Simulation summary

[r2SCAN+rVV10] ferroelectric Pca2_1 ZrO2(111) film sandwiched between Mo-terminated MoN(0001) electrodes under short-circuit conditions, 6 cation layers thick, NiAs-type MoN strained to match the film, abrupt interfaces, single domain, polarization referenced to cubic fluorite (remark: not checked against measurements): lowest eigenvalue of the in-plane strain tensor of the electrode matched to the film (tension positive) = -5.0 %, maximum principal strain of the electrode matched to the film (tensile positive) = -2.5 %